HSE06-D3(BJ) on r2SCAN+rVV10 geometries predicts that a bilayer of WSSe (S-W-Se from the bottom) on MoSSe (S-Mo-Se from the bottom) sliding from AbA BcB to AbA CaC stacking (bottom-up stacking notation, uppercase anions, strained into a commensurate 1×1 cell) (remark: not checked against measurements) has a change in the electrostatic potential step (vacuum above minus below) of 95.5 mV and a switchable 2D polarization (half the magnitude of the change in the vertical dipole per area) of 0.423 pC/m.
HSE06-D3(BJ) on r2SCAN+rVV10 geometries gives R-type (parallel) bilayer InSe sliding from the AbbA BccB state to the AbbA CaaC state (under a normal load of 1 GPa, stacking sequence read from the bottom, uppercase = anion) (remark: not checked against measurements) a change in the electrostatic potential step (vacuum above minus below) of 2.8 mV and a switchable 2D polarization (half the magnitude of the change in the vertical dipole per area) of 0.012 pC/m.